Simulation summary

Formula & Symmetry & Functional & Elastic constant C$_{44}$ [GPa] & Polycrystalline Poisson's ratio ν (Hill average) & Aggregate compressional wave velocity V$_P$ [km s⁻¹] & Shear sound speed (polycrystalline) [km s⁻¹] & Elastic Debye temperature θ$_D$ [K] \\
\hline
Hf$_6$NO & R-3, #148 & PET-OMat-S (machine-learned potential) & 88.72 & 0.272 & 4.326 & 2.421 & 309.9 \\
Al3As2Se & P-3m1 & SevenNet-l3i5 (machine-learned potential) & 39.97 & 0.308 & 5.276 & 2.781 & 348.1 \\